{"compound": "Pb4SnSe2Te3", "space_group": "Imm2", "system": "+4.5% biaxial strain in the (010) plane", "method": "r2SCAN meta-GGA", "electron effective mass m* [m0]": 0.18}
{"compound": "Y2CBrCl", "space_group": "Cm", "system": "Cm order", "method": "DFT-LDA", "remark": "doubtful", "electron effective mass m* [m0]": 0.47}